First-principles data

KS [No. 71] by AM05 => cell volume per atom 33 Å^3/atom